Calculated properties

ordered GaTe₀.₅S₀.₅, Va_Ga⁰ (next to 1 Ga and 3 S) in a sheet, 48-atom supercell, elemental reference states
functional: TM
remark: doubtful: it includes the strain energy of another functional's geometry
defect formation enthalpy ΔH_f: 2.51 eV

Ca5InSi2 (space group Fmmm), neutral Si interstitial, 32-atom cell, from the pure elements
functional: WC
remark: doubtful: it includes the strain energy of another functional's geometry
defect formation enthalpy ΔH_f: 0.31 eV

Ti₆IrGe₂ (space group P6̄2m), Va_Ge⁰, 27-atom supercell, elemental reference states
functional: r2SCAN+SOC
defect formation enthalpy ΔH_f: 3.83 eV

ZrTa3C4 (space group I4/mmm), neutral C vacancy (next to 5 Ta and 1 Zr), 40-atom cell, from the pure elements
functional: PBEsol
defect formation enthalpy ΔH_f: 0.50 eV